Task: estimate the r2SCAN meta-GGA result for Au substituting for Si at the Σ7 (321)[-111] symmetric tilt grain boundary in diamond-cubic Si (substituting for Si 0.9 Å from the boundary plane, charge 0, one solute atom per 1.66 nm²) (remark: not checked against measurements).
Answer: E_seg vs. substitutional solute in bulk Si (E_seg < 0: segregation favored) -0.87 eV